Computed values

Q: What does PBEsol give for a (110)-oriented Zr<sub>36</sub>SiO<sub>36</sub> surface in Cm?
A: The surface formation energy is 2.06 J m⁻².

Q: What does r2SCAN+rVV10 give for a (01-1)-oriented Li<sub>16</sub>Zn<sub>8</sub>Al<sub>16</sub>Se<sub>39</sub> surface in P1 (remark: may be polar)?
A: The surface formation energy is 0.72 J m⁻².

Q: What does r²SCAN give for the (10-1) surface of Bi3HfTiTa11O36 in P1?
A: The surface formation energy is 0.74 J m⁻².

Q: What does r²SCAN give for a (311)-oriented full-Heusler Ru<sub>2</sub>TiGe surface?
A: The surface formation energy is 2.85 J m⁻².

Task: estimate the r2SCAN+rVV10 result for a (0001)-oriented ordered InTe<sub>0.5</sub>Se<sub>0.5</sub> surface in P-6m2.
Answer: surface formation energy 0.13 J m⁻²

Q: What does r²SCAN give for a (110)-oriented MnRh<sub>4</sub>Ga<sub>3</sub> surface in Fd-3m?
A: The surface formation energy is 1.79 J m⁻².

Task: estimate the r²SCAN result for a (100)-oriented BiCuCl<sub>4</sub> surface in P2<sub>1</sub>/c.
Answer: surface formation energy 0.07 J m⁻²

Q: What does r2SCAN+rVV10 give for a (0001)-oriented ScAl<sub>2</sub>AsTe<sub>3</sub> surface in P3m1 (remark: may be polar)?
A: The surface formation energy is 0.23 J m⁻².

Task: estimate the r²SCAN result for the (011) surface of CuP15 in P21/c.
Answer: surface formation energy 0.09 J m⁻²

Task: estimate the r²SCAN result for the (010) surface of Li6TaSb17O48 in C2/m.
Answer: surface formation energy 1.57 J m⁻²

Task: estimate the r2SCAN+rVV10 result for a (0001)-oriented TlScTe<sub>2</sub> surface in R-3m.
Answer: surface formation energy 0.34 J m⁻²

Q: What does r2SCAN+rVV10 give for a (011)-oriented ZrNb<sub>2</sub>Cl<sub>6</sub> surface in P-1?
A: The surface formation energy is 0.24 J m⁻².